Calculated properties

compound; space group; case; theory; remark; result
WPd3; I4/mmm; under uniaxial strain of +1% in the [110] direction; PBEsol; -; softest optical mode frequency at q = 0 (negative if unstable) 117.5 cm^-1
BaCaCu4Si4; Cmmm; -; r2SCAN; without LO-TO splitting; highest optical phonon frequency at Γ 354 cm^-1
CsBrF2; Pnnm; (010)-plane biaxial strain: +1%; TASK; -; calculated direct band gap 4.581 eV
Y3Ru2Au; P4/mmm; -; PBEsol; doubtful; density of electronic states g(E) within roughly 0.2 eV on either side of the Fermi level 0.498 states/eV per atom
MgAlSiN3; P21; -; r²SCAN+rVV10; -; calculated direct band gap 5.038 eV
Ge4C; R3m; +3% biaxial strain in the (0001) plane; PET-OMat-S (machine-learned potential); -; mean atomic volume 19.9 Å³/atom
BaSrCa2Sn2; Pmn2_1; -; PBEsol; -; softest optical mode frequency at q = 0 (negative if unstable) 57.03 cm^-1
SrCaZnAs2; Cmc2_1; -; PBEsol; without LO-TO splitting; highest optical phonon frequency at Γ 256 cm^-1
Si7C5; P31m; -; PBEsol; -; "hole effective mass mh* harmonically averaged over directions 0.587 m_e; GH 143.1 GPa; isotropic Young's modulus in the Voigt–Reuss–Hill (VRH) scheme 341.2 GPa; largest normal-mode wavenumber at the simulation cell's Brillouin-zone center 800.5 cm^-1; ΔE_mix vs. P63/mmc Si and P63/mmc C -48.35 meV per atom; ν (Hill average) 0.192"
Cd3ZnSe3Te; Cm; -; r2SCAN; -; softest optical mode frequency at q = 0 (negative if unstable) 29.95 cm^-1
LaYTl2S4; P2/m; -; r2SCAN; -; hole effective mass mh* harmonically averaged over directions 0.396 m_e
Cu3AsSe4; I-42m; +1.6% axial strain along [001] at fixed cross-section; HSE06; -; "E_strained − E_unstrained 1.446 meV per atom; tension-positive uniaxial stress 1.338 GPa"